Calculated properties

Compound & Space group & System & Functional & Remark & Result \\
\hline
*CH$_{3}$CH(CH$_{3}$)OH → *CH$_{3}$CH(CH$_{3}$)O + *H on CO*-precovered Mo(110), 10.7 CO* nm⁻² & - & 1.12 nm² of surface per periodic cell & rev-vdW-DF2 & this method missed its lab check on clean surfaces' barriers; it binds differently on the clean surface & difference in gas-referenced transition-state energy between the covered and clean surfaces (covered − clean) 1.36 eV \\
bare (11$\bar{2}$0) face of 4H-SiC & - & C atom (in C2H5S; bonded to 2 H, C and S) of reacted EtSH (split into C2H5S (on Si) and H (on C)), adsorbed at an areal density of 0.93/nm² & r²SCAN on r²SCAN+rVV10 geometries & other products may be lower & net Bader charge of the carbon atom in the ground state -0.09 e; Bader charge of C with the core hole (hole charge included) -1.09 e; screening electrons gained by the adsorbate with the core hole (Bader count, which overstates charge transfer) 0.24 \\
Rh(CH$_{2}$CHCH$_{2}$)(CO)$_{2}$* → Rh(CO)$_{2}$* + CH$_{2}$CHCH$_{2}$* reaction on Si-precovered (12.6 Si/nm²), Si-terminated RhSi(011) of MnP type with axes b < a < c & - & 1.58 nm² of surface per periodic cell & rev-vdW-DF2 & this method missed its lab check on clean surfaces' barriers; the search may have missed a lower arrangement of the layer & transition-state energy referenced to the vapor-phase reactant -1.63 eV; difference in gas-referenced transition-state energy between the covered and clean surfaces (covered − clean) 1.05 eV \\
the reaction Ru(CH3)Cl3* + H* → RuCl3* + CH4* on Al/Ru-terminated RuAl(110) & - & - & optB88-vdW//rev-vdW-DF2 & the same calculation in rev-vdW-DF2 missed its lab check; the saddle is only one stage's, and another may be higher; DFT didn't follow the whole path & E$_{a}$ relative to separately adsorbed reactants 0.89 eV \\
Si2CN4 & Aea2 & interstitial Mn & HSE06 & a lower state may be missing; this method missed its lab check & highest stable charge state 2 e; minimum stable charge state -2 e \\
reaction TaHCp2* → TaH(Cp)* + (Cp)* on N-terminated ε-TaN(10-11) & - & - & harmonic transition-state theory on r²SCAN+rVV10//rev-vdW-DF2 & the same calculation in rev-vdW-DF2 missed its lab check on barriers & log10 of the backward rate constant in site⁻¹ s⁻¹ at 300 °C and unit coverages 1.3 \\
hexagonal cobalt metal (Co) & #194 & (0001) cleavage with Ir replacing Co atoms at the fracture plane, Ir areal density 4.78 nm⁻², i.e. 1 per 4 in-plane primitive cells, uncharged cell, interlayer spacing 1.98 Å at the cut & PBEsol & not checked against measurements & energy per unit cross-sectional area to cleave into two relaxed surfaces 4.89 J m⁻² \\
monoclinic (P21/c) ZrO2 with Ga on 12.5% of the cation sites and compensating vacancies on 3.12% of the O sites & - & clamped to the polar phase's (111) plane at 0% biaxial strain, in its own lowest orientation, one quasi-random Zr28Ga4O62 cell & HSE06 on r²SCAN+rVV10 geometries & not checked against measurements; the polar phase is strongly distorted; the monoclinic phase is strongly distorted & energy referenced to the polar Pca21 film 3.7 meV per formula unit \\
C substituting for Si close to the interface between SiO$_{2}$ and 4H-SiC(1$\bar{1}$00) & - & 4H-SiC, 0.3 Å in from interface 2, bonding 3 C + 1 O & HISS & one site in one model; includes a wider rearrangement of the stack; the same calculation in HSE06 missed its lab check & U_eff (q = +1) -0.66 eV \\
amorphous In-Ga-Zn oxide (In:Ga:Zn = 2:1:3) & - & 36 Zn atoms, defect-free, quenched sample 7 & r2SCAN & not checked against measurements; a learned potential made the glass & standard deviation of the initial-state Zn 1s core-level shift across atoms 0.33 eV; minimum initial-state ΔBE(Zn 1s) referenced to the average BE -0.65 eV; maximum ΔE$_{B}$(Zn 1s) (initial-state, relative to the atoms' mean) 0.86 eV \\
unsupported (011) nanosheet comprising 12 cationic layers of orthorhombic Pca21-ZrO$_{2}$ & - & polar axis along c, 1×2 supercell, 1 O²⁻ transferred from the negative to the positive surface per 76 Å² & r²SCAN on r²SCAN+rVV10 geometries & not checked against measurements; the bare film is only metastable & energy change relative to the bare film per pair of surface charges added (negative = favorable) -3.237 eV \\
clean wz-ZnO(10$\bar{1}$0) surface & - & F atom (in F5Mo; bonded to Mo, and to Zn of the surface; F-Mo 2.09 Å, F-surface Zn 1.94 Å) of reacted MoF6 (split into F5MoO (with O from the slab, on Zn) and F (on Zn)), adsorbed at an areal density of 0.75/nm² & PBEsol ΔSCF on r²SCAN+rVV10 geometries & its lab check passed, but had no case like this; other products may be lower & E$_{B}$(F 1s) (adsorbate-free surface E$_{vac}$ = 0, calibrated to one experimental line) 689.65 eV \\
amorphous oxide of Ga and Zn in the atomic ratio 1:1 & - & Ga atom (bonded to 4 O; 3.93 Å from the defect) at interstitial H (charge -1; as H on metal; nearest metals Zn at 1.7 Å, Ga at 1.8 Å, Zn at 3.1 Å, Zn at 3.2 Å and Ga at 3.2 Å) & LAK on r²SCAN geometries & such values missed their lab check; a learned potential made the glass; usually not the lowest form at this charge & ⁷¹Ga quadrupole coupling constant (C_Q) 23.3 MHz \\
hexagonal hafnium diboride (HfB$_{2}$) & #191 & migration of the Cl interstitial & PBEsol on rescaled r²SCAN geometries & not checked against measurements & migration energy for three-dimensional diffusion excluding zero-point energy 0.99 eV; migration energy E$_{m}$ for three-dimensional diffusion including r2SCAN ZPE 0.96 eV \\
vapor-phase conversion of WOCl$_{4}$ and GeH$_{4}$ into WH(O)Cl$_{3}$ and GeH$_{3}$Cl by exchange of ligands & - & - & transition-state theory with Eckart tunneling on r²SCAN-D4//ωB97X-D3(BJ) & not checked against measurements; part of the path wasn't followed, so the barrier may be higher & base-10 logarithm of the limiting high-pressure rate constant k$_{∞}$ in cm³ molecule⁻¹ s⁻¹ at 100 °C -27.4; base-10 logarithm of the limiting high-pressure rate constant k$_{∞}$ in cm³ molecule⁻¹ s⁻¹ at 200 °C -24.4; base-10 logarithm of the limiting high-pressure rate constant k$_{∞}$ in cm³ molecule⁻¹ s⁻¹ at 300 °C -22.4; base-10 logarithm of the limiting high-pressure rate constant k$_{∞}$ in cm³ molecule⁻¹ s⁻¹ at 400 °C -21.0 \\
HCHO adsorbed on Ir(111) precovered with 7.8 CO per nm² & - & 1.03 nm² cell & rev-vdW-DF2 & this method missed its lab check on clean surfaces; the layer rearranges into a higher form than its reference, and a lower one may exist; an adsorbed state may be short-lived & change in adsorbate binding energy from the clean surface (positive = weakened, negative = strengthened) 0.38 eV \\
amorphous In-Ga-Zn oxide (In:Ga:Zn = 3:1:1) & - & Zn atom (bonded to 4 O; 3.41 Å from the defect) at interstitial H (charge -1; as a hydroxyl; nearest metals Ga at 2.6 Å, Ga at 2.7 Å, In at 2.7 Å, In at 2.8 Å and In at 3.2 Å) & HSE06 on r²SCAN geometries & such values missed their lab check; a learned potential made the glass; metals trap two of the electrons, and in HSE06 such forms are almost never as stable as charge +1 & C_Q(⁶⁷Zn) 39.5 MHz \\
CuAu-ordered GaAlAs$_{2}$ & - & Ba-for-Al substitution ($\mathrm{Ba_{Al}}$), alloy with an ordered atomic arrangement & DD-RSH-CAM & - & Ba–As nearest-neighbour bond length for charge +1 2.88 Å; off-centre displacement of the Ba atom at charge +1 1.10 Å; Ba–As nearest-neighbour bond length for charge 0 2.93 Å; off-centre displacement of the Ba atom at charge 0 0.92 Å; Ba–As nearest-neighbour bond length for charge -1 2.99 Å; off-centre displacement of the Ba atom at charge -1 0.80 Å \\
addition reaction VOCl$_{3}$ + SiH$_{2}$Cl$_{2}$ → V(SiH$_{2}$ClO)Cl$_{4}$ in the gas phase & - & - & ωB97X-D3(BJ) & - & d(Si–Cl) of the broken bond in the product 4.31 Å; Mayer bond order of the broken Si-Cl bond in the product 0.00; V-Cl distance in the product (new bond) 2.16 Å; Mayer's bond order for the new vanadium-chlorine bond in the reaction product 1.17; Si-O distance in the product (new bond) 1.69 Å; Mayer's bond order for the new silicon-oxygen bond in the reaction product 0.88 \\
sinoite (disilicon dinitride oxide) & - & Sc-for-Si substitution ($\mathrm{Sc_{Si}}$), charge 0, spin 1/2, about C1 symmetry, nucleus: O with 2 Si at 1.61 to 1.64 Å, 2.64 Å from the atom with the most spin & HSE06 & - & isotropic hyperfine parameter a for ¹⁷O -13.2 MHz; A$_{dip}$(¹⁷O) (A∥ = A$_{iso}$ + 2A_dip) -4.67 MHz; ¹⁷O C$_{Q}$ -5.22 MHz; asymmetry of the EFG tensor 0.22; net unpaired spin inside the atomic Voronoi polyhedron 0.025 electrons; atomic s spin population ρ$_{s}$ (PAW sphere) 0.002 electrons \\
surface reaction cyclo[CH(SiI$_{3}$)CHCHCHCH]* → (Cp)* + SiI$_{3}$* over the (131) surface of C54-type TiSi$_{2}$, Si/Ti-terminated, axis setting a < b < c & - & - & r²SCAN+rVV10//rev-vdW-DF2 & the same calculation in rev-vdW-DF2 missed its lab check; it probably has a faster way to split & transition-state energy relative to the adsorbed reactant 0.20 eV; transition-state energy referenced to the vapor-phase reactant -2.09 eV \\
rhombohedral LaAlO3 & R-3c & interstitial P, with the pure elements as reservoirs & HSE06 & a lower state may be missing; not checked against measurements & formation energy (E$_{F}$ = E$_{g}$/2) 6.45 eV; defect charge state q (E$_{F}$ at midgap) 3 e; charge-state +3 formation energy (E$_{F}$ at the VB maximum) -1.77 eV; charge-state +1 formation energy (E$_{F}$ at the VB maximum) 4.42 eV; charge-state -1 formation energy (E$_{F}$ at the VB maximum) 11.90 eV \\
clean hexagonal La$_{2}$O$_{3}$(0001) surface after substitution of 7.5 O nm⁻² by 2 F each & - & reaction O(surface) + 2 HF(g) → 2 F(surface) + H2O(g), simulation cell with a 1.20 nm² cross-section parallel to the surface & r²SCAN+rVV10 & not checked against measurements; a rebuilt layer, which a real surface needn't reach & average ΔE of reaction over the coverage range from zero to the present coverage -3.46 eV; mean energy of reaction for raising the coverage from 5.8 per nm² to this value -3.68 eV \\
hafnium zirconate (HfZrO$_{4}$) & #7 & Pt-for-Hf substitution ($\mathrm{Pt_{Hf}}$), polar orthorhombic phase, Hf and Zr in alternate (001) planes, charge +1, spin 1/2, about C1 symmetry, nucleus: O with 1 Pt at 1.97 Å and 2 Zr at 2.06 to 2.22 Å, 2.91 Å from the atom with the most spin & HSE06 & - & local p-channel spin population (PAW-sphere projection) 0.023 electrons \\
single Ag adatom at a close-packed step of V(110) & - & - & transition-state theory on PBEsol & the same calculation in r2SCAN+rVV10 missed its lab check on barriers & rate constant k(25 °C) per path for hops along the step's lower edge 6.6e+08 s⁻¹; rate constant k(100 °C) per path for hops along the step's lower edge 3.2e+09 s⁻¹; rate constant k(250 °C) per path for hops along the step's lower edge 1.9e+10 s⁻¹; rate constant k(400 °C) per path for hops along the step's lower edge 5e+10 s⁻¹ \\
Ge–Ge bond scission by OH⁻ in water for the germanium model cluster GeH$_{2}$(GeH$_{3}$)–GeH$_{3}$ & - & no added explicit water, 1 mol L⁻¹ etchant, associative reaction path & ωB97M-V/SMD//B3LYP-D4 & this method missed its lab check; with so few waters the barrier may be far off; ωB97M-V's barriers for Ge and SiGe are far above those from measured etch rates & gas-phase ΔE$_{el}$ part of the activation Gibbs energy at 25 °C -125.4 kJ mol⁻¹; ΔΔG‡_solv (continuum model, 25 °C) 179.2 kJ mol⁻¹; ΔZPE‡ at 25 °C -8.4 kJ mol⁻¹; thermal contribution to the activation enthalpy (excluding zero-point energy) at 25 °C -1.2 kJ mol⁻¹; entropic contribution (−TΔS‡) to the Gibbs free energy of activation at 25 °C 28.2 kJ mol⁻¹ \\
monoclinic hafnium(IV) oxide & #14 & C-Lu pair ($\mathrm{C_{O}}$–$\mathrm{Lu_{Hf}}$), 0 charge state, spin-1/2, at the O site with 3 Hf neighbors at an average distance of 2.08 Å, near-C1 symmetry & r²SCAN on HSE06 geometries & - & N↑ − N↓ summed over all C atoms 0.72 electrons; N↑ − N↓ summed over all Hf atoms 0.07 electrons; N↑ − N↓ summed over all Lu atoms 0.00 electrons; N↑ − N↓ summed over all O atoms 0.22 electrons \\
InGaZnO$_{4}$ (amorphous, low density, 4.75 g/cm³) & - & Ga atom (bonded to 4 O; 3.22 Å from the defect) at an O vacancy holding two H (charge 0; as two H on metals; the missing O was bonded to 2 In, 1 Ga and 1 Zn; nearest metals In at 2.0 Å, Ga at 2.3 Å, Zn at 2.6 Å, In at 2.6 Å and Zn at 3.5 Å) & r2SCAN & such values missed their lab check; a learned potential made the glass; includes a lasting rearrangement of the glass & ⁷¹Ga quadrupole coupling constant (C_Q) 19.8 MHz; asymmetry η$_{Q}$ of the quadrupole coupling tensor 0.62 \\
β-trisilicon tetranitride & - & Hf-Hf pair ($\mathrm{Hf_{Si}}$–$\mathrm{Hf_{Si}}$), charge -1, spin 1/2, about C1 symmetry, nucleus: N with 2 Si at 1.67 to 1.68 Å and 1 Hf at 2.02 Å, 2.02 Å from the atom with the most spin & DD-PBE0 on HSE06 geometries & - & isotropic ¹⁴N hfcc 8.21 MHz; ¹⁴N anisotropic hyperfine constant b (A∥ = a + 2b) 1.90 MHz; ¹⁴N quadrupole coupling constant e²qQ/h 1.45 MHz; net unpaired spin inside the atomic Voronoi polyhedron 0.058 electrons \\
oxidation of the Si–Ge bond in Si(GeH$_{3}$)$_{3}$-GeH$_{3}$ (a cluster model of SiGe) by aqueous H$_{2}$O$_{2}$ in the presence of HF & - & 3 more explicit waters, c(etchant) = 1 mol/L, etchant preassembled, oxidation in one step & LC-ωPBE-D3(BJ)/SMD//B3LYP-D4 & this method missed its lab check; ωB97M-V's barriers for Ge and SiGe are far above those from measured etch rates & overall free-energy barrier ΔG‡ (25 °C, largest climb from the reactants or any earlier minimum) 172.2 kJ mol⁻¹; common logarithm of the transition-state theory (TST) rate per bond per second with 1 molar pre-associated etchant at 25 °C -17.4 \\
WC & P-6m2 & WC-type structure, in shear on (11-20) along [0001], other stresses relaxed & r2SCAN & - & length of the most stretched W–C bond at 0% shear strain 2.199 Å; length of the most stretched W–C bond at 1.4% shear strain 2.213 Å; length of the most stretched W–C bond at 3.5% shear strain 2.234 Å; length of the most stretched W–C bond at 7% shear strain 2.273 Å; length of the most stretched W–C bond at 10.5% shear strain 2.315 Å; length of the most stretched W–C bond at 14% shear strain 2.361 Å \\
wurtzite GaN & P63mc & vacancy of Ga next to interstitial F, net spin 2 μB at charge 0 and 1 μB at charge -1 & r²SCAN + one-dimensional multiphonon theory with HSE06 coupling & the same atoms are lower as another defect; the spin is unsure; from an extrapolated curve; such values missed their lab check badly, and real capture can be far faster & direct nonradiative multiphonon electron capture cross section at T = 300 K, initial charge state 0 7.9e-21 cm² \\